## MoRh3 on SiGe(110)
r2SCAN with HSE06 band edges results
remark: this method failed its lab check
φBn: 0.70 eV
φBp: 0.33 eV

## aluminum nitride–indium arsenide interface
r2SCAN with hybrid band edges results
remark: a learned potential made the glass; this method failed its lab check
conduction band discontinuity ΔEc (positive if higher in AlN): 2.413 eV
valence band discontinuity ΔEv (positive if higher in InAs): 0.99 eV

## ruthenium diboride/aluminum arsenide (001) contact
r2SCAN with HSE06 band edges results
remark: this method failed its lab check
φBn: 0.69 eV
φBp: 1.30 eV

## Cmcm ScGe(010) on Pmc21 AlInN2(010) [wurtzite (10-10)]
r2SCAN+rVV10 with HSE06 band edges results
remark: this method failed a lab check: a barrier's change between two metals on one substrate
φBn: 0.52 eV
φBp: 2.00 eV